First-principles data

According to PBEsol on r²SCAN+rVV10 geometries, rock-salt-structured MgO with 2 Ti-for-Mg substitutions and 2 Mg vacancies among 16 formula units (most favorable arrangement found, cell and ions relaxed, space group C2/m, referred to pseudo-cubic axes a ≤ b ≤ c) (remark: not checked against measurements) has an a-axis Born effective charge averaged over the O atoms of -2.13 e, an average Z*bb(O) of -2.10 e and a mean cc component of the Born effective charge tensor of O of -2.06 e.
According to PBEsol on r²SCAN+rVV10 geometries, Nd-doped rutile TiO2 with 1 Nd replacing Ti and 1 interstitial H per 16 formula units (lowest-energy arrangement identified, zero stress, space group P1, ideal rutile cell setting with a ≤ b) (remark: not checked against measurements; the rutile cell is partly reconstructed; the rutile cell can't hold a distortion that may lower it) has an a-axis Born effective charge averaged over the O atoms of -2.94 e, an average Z*bb(O) of -2.93 e, a mean cc component of the Born effective charge tensor of O of -3.51 e, an a-axis Born effective charge averaged over the H atoms of 0.89 e, an average Z*bb(H) of 0.52 e and a mean cc component of the Born effective charge tensor of H of 0.41 e.
At the PBEsol on r²SCAN+rVV10 geometries level, a perovskite cell of 8 CaTiO3 units with co-substitution of 4 Ca by Nd and 4 Ti by Al (single SQS, zero stress, space group P1, pseudocubic axes with a ≤ b ≤ c) (remark: not checked against measurements) shows an a-axis Born effective charge averaged over the O atoms of -2.64 e, an average Z*bb(O) of -2.66 e and a mean cc component of the Born effective charge tensor of O of -2.69 e.
At the PBEsol on r²SCAN+rVV10 geometries level, an anatase TiO2/SiO2 (100) superlattice (2:2 layering, zero stress, P2/m symmetry, ideal-anatase axes) (remark: not checked against measurements) shows an a-axis Born effective charge averaged over the O atoms of -2.18 e, an average Z*bb(O) of -2.60 e and a mean cc component of the Born effective charge tensor of O of -2.22 e.
According to PBEsol on r²SCAN+rVV10 geometries, perovskite KNbO3 ((110) film at 0% biaxial strain, space group R3m, pseudocubic axes a ≤ b) (remark: not checked against measurements; one mode may be slightly unstable) has an a-axis Born effective charge averaged over the O atoms of -3.03 e, an average Z*bb(O) of -3.03 e and a mean cc component of the Born effective charge tensor of O of -3.04 e.
According to PBEsol on r²SCAN+rVV10 geometries, a B1-MgO/B1-CaO (111) superlattice (layers 3 and 1 cation planes thick, unstressed R-3m cell, pseudo-cubic axes ordered a ≤ b ≤ c) (remark: not checked against measurements) has an a-axis Born effective charge averaged over the O atoms of -2.10 e, an average Z*bb(O) of -2.10 e and a mean cc component of the Born effective charge tensor of O of -2.10 e.